DFT results

r2SCAN+rVV10//rev-vdW-DF2 predicts that the reaction BH2Br* → BH2* + Br* on Mo(321) (remark: the same calculation in rev-vdW-DF2 missed its lab check) has an Ea from the adsorbed reactant of 0.01 eV and a transition-state energy referenced to the vapor-phase reactant of -3.21 eV.
RPBE//rev-vdW-DF2 predicts that the formation of Me-amd* and O* from CH3NC(CH3)(O)NCH3* on the (10-11) surface of ruthenium (Me-amd: N,N'-dimethylacetamidinate) has an Ea from the adsorbed reactant of 0.46 eV.
rev-vdW-DF2 gives (CH3)3CNH2* → CH3C(CH2)(CH3)NH2* + H* on Cu(111) (remark: this method missed its lab check) an Ea from the adsorbed reactant of 1.48 eV and a transition-state energy referenced to the vapor-phase reactant of 0.58 eV.
r2SCAN+rVV10//rev-vdW-DF2 predicts that the reaction Al(CH3)2Cl* → Al(CH3)Cl* + CH3* on Al/Co-terminated CoAl(110) precovered with 1.9 (EtCp) per nm² (1.6 nm² cell) (remark: the same calculation in rev-vdW-DF2 missed its lab check on clean surfaces' barriers; the program warned about an electronic state; it may split as it lands; the slab's lower magnetic state isn't used) has an Ea from the adsorbed reactant of 0.29 eV.
optB88-vdW//rev-vdW-DF2 predicts that conversion of the ring species cyclo[CCH(O)CH2CH2CCHCH2CH2]* to cyclo[CCH(O)CH2CH2CCHCH2CH]* with release of H* onto Rh(111) (remark: the same calculation in rev-vdW-DF2 missed its lab check) has an Ea from the adsorbed reactant of 0.35 eV.
optB88-vdW//rev-vdW-DF2 gives the reaction (EtCp)* → cyclo[C(CHCH3)CHCHCHCH]* + H* on Al/Ni-terminated NiAl(110) (remark: the same calculation in rev-vdW-DF2 missed its lab check) an Ea from the adsorbed reactant of 0.84 eV.
rev-vdW-DF2 predicts that the reaction AlH(CH3)I* → AlHI* + CH3* on Al-terminated γ-TiAl(110) (remark: this method missed its lab check) has an Ea from the adsorbed reactant of 0.39 eV and a transition-state energy referenced to the vapor-phase reactant of -1.51 eV.
RPBE//rev-vdW-DF2 gives *CH2N → *HCN + *H on C54-TiSi2(111) (Si-terminated) an Ea from the adsorbed reactant of 0.75 eV.
rev-vdW-DF2 gives CO(ads) → C(ads) + O(ads) on Ir(211) (remark: this method missed its lab check) an Ea from the adsorbed reactant of 2.07 eV and a transition-state energy referenced to the vapor-phase reactant of -0.38 eV.
optB88-vdW//rev-vdW-DF2 predicts that CHCHCCH* → CHCHC* + CH* on Al-terminated θ-CuAl2(001) (remark: the same calculation in rev-vdW-DF2 missed its lab check) has an Ea from the adsorbed reactant of 1.20 eV.
r2SCAN+rVV10//rev-vdW-DF2 predicts that the reaction Ir(EtCp)(cod)* → Ir(EtCp)* + cod* on Al/Ir-terminated IrAl(110) (cod: 1,5-cyclooctadiene) (remark: the same calculation in rev-vdW-DF2 missed its lab check; the path may rise further; only an estimate, as no saddle converged) has an Ea from the adsorbed reactant of 1.06 eV and a transition-state energy referenced to the vapor-phase reactant of -0.09 eV.